DFT results

amorphous Ca0.6Zr0.4O1.4 deposited on GaN by dielectric-dependent PBE0 (remark: a learned potential made the glass) -> calculated energy gap of the insulator 5.79 eV
monolayer GaS/VTe2 by r²SCAN+rVV10 with HSE06 band edges (remark: this method failed a lab check: a barrier's change between two contacts, against spectra) -> n-type Schottky barrier height 1.21 eV, p-type Schottky barrier height 2.06 eV
Pmc21 ScAlN2 (110) [wurtzite (10-10)]/F-43m BeTe (110) junction by r²SCAN+rVV10 -> work of separation W_sep 1.25 J/m^2, shortest interatomic distance across the interface 1.59 Å, interface dipole potential step ΔV -2.55 eV
P6322 Ni3N (11-21)/I-42d CuBSe2 (101) junction by r²SCAN+rVV10 -> shortest interatomic distance across the interface 2.29 Å, interface dipole potential step ΔV 0.562 eV
P63/mmc WSe2 (0001)/Cmcm BaPdS2 (010) junction by r²SCAN+rVV10 -> work of separation W_sep 0.423 J/m^2, shortest interatomic distance across the interface 3.43 Å, interface dipole potential step ΔV 0.594 eV
F-43m BAs (111)B/Fd-3m Ge (111) by r²SCAN+rVV10 with HSE06 band edges -> valence band offset of BAs with respect to Ge -0.503 eV, conduction band offset of BAs with respect to Ge 0.580 eV
P-3m1 Pr2O2S (01-11)/Fd-3m Ge (100), fit 2 by r²SCAN+rVV10 with HSE06 band edges (remark: 4f levels left out) -> valence band offset of Pr2O2S with respect to Ge -2.97 eV, conduction band offset of Pr2O2S with respect to Ge 0.235 eV
GaAs/In0.25Al0.0625Ga0.6875As0.8125Sb0.1875 on GaAs(001) by HSE06+SOC -> conduction band offset of In0.25Al0.0625Ga0.6875As0.8125Sb0.1875 with respect to GaAs -0.127 eV, valence band offset of GaAs with respect to In0.25Al0.0625Ga0.6875As0.8125Sb0.1875 -0.366 eV, calculated energy gap of GaAs 1.30 eV, calculated energy gap of In0.25Al0.0625Ga0.6875As0.8125Sb0.1875 0.811 eV
P63/m AcBr3 (11-20)/P3221 SiO2 (10-11) junction, fit 2 by r²SCAN+rVV10 -> shortest interatomic distance across the interface 2.21 Å
Ti/CdTe (001) by r²SCAN with HSE06 band edges (remark: this method failed a lab check: a barrier's change between two contacts on one III–V crystal; this method failed a lab check: a barrier's change between two nitrides or other such compounds on Si or Ge) -> n-type Schottky barrier height 0.256 eV, p-type Schottky barrier height 0.987 eV; vs experiment: Ti on CdTe: Schottky barrier for holes = 1.15 eV
P41212 TeO2 (100)/Pna21 BeSiN2 (010) junction, fit 2 by r²SCAN+rVV10 -> work of separation W_sep 1.31 J/m^2, shortest interatomic distance across the interface 1.67 Å, interface dipole potential step ΔV -0.906 eV
Ni3Si/Ge (111) by r²SCAN with HSE06 band edges -> n-type Schottky barrier height 0.644 eV, p-type Schottky barrier height 0.00876 eV
Pt (111)/AlF3 (11−20) stack by r²SCAN+rVV10 with HSE06 band edges -> n-type Schottky barrier height 2.47 eV
2D heterostructure SnS2/PtTeS by r²SCAN+rVV10 -> E_b 13.6 meV/Å², vdW gap width 3.30 Å, potential step due to the interface dipole -0.130 eV
P-3m1 SnS2 (0001)/Fd-3m Si (111) junction, fit 3 by r²SCAN+rVV10 -> shortest interatomic distance across the interface 2.14 Å
C2/c ZnSiO3 (100)/P42/mnm MgF2 (101) by r²SCAN+rVV10 with HSE06 band edges -> valence band offset of ZnSiO3 with respect to MgF2 1.48 eV, conduction band offset of ZnSiO3 with respect to MgF2 -2.61 eV
amorphous Sc0.8Mg0.2O1.4 deposited on 4H-SiC by DFT-r2SCAN (remark: a learned potential made the glass) -> mass density of the insulator 3.47 g cm⁻³, insulator ε_∞ 3.89
Pmmn TaNi3 (100)/Cmcm CrB (111) junction by r²SCAN+rVV10 -> work of separation W_sep 4.69 J/m^2, shortest interatomic distance across the interface 1.94 Å, contact potential -0.108 eV
Fm-3m Rh2P (100)/Fm-3m TiN (100) junction by r²SCAN+rVV10 -> work of separation W_sep 2.90 J/m^2, shortest interatomic distance across the interface 2.20 Å, contact potential 1.96 eV
InxGa1−xN (x = 0.25)/AlxGa1−xN (x = 0.125) heterostructure, strained to Cd0.0625Zn0.9375O (0001) by HSE06+SOC (remark: this method failed a lab check: barrier for holes) -> valence band offset of In0.25Ga0.75N with respect to Al0.125Ga0.875N 0.188 eV
2D heterostructure InOCl/WS2 by r²SCAN+rVV10 with HSE06 band edges -> conduction band offset of InOCl with respect to WS2 -0.631 eV
P3121 Te (10-10)/P63/mmc MoTe2 (0001) by r²SCAN+rVV10 with HSE06 band edges -> valence band offset of Te with respect to MoTe2 0.471 eV, conduction band offset of Te with respect to MoTe2 -0.326 eV
2D heterostructure WSeTe/SnS by HSE06 with r²SCAN's spin-orbit shift -> calculated energy gap of SnS 2.13 eV, calculated energy gap of WSeTe 1.49 eV
P-3m1 BaMg2As2 (10-11)/Immm RbO (011), fit 2 by r²SCAN+rVV10 with HSE06 band edges -> valence band offset of BaMg2As2 with respect to RbO 0.479 eV, conduction band offset of BaMg2As2 with respect to RbO -1.45 eV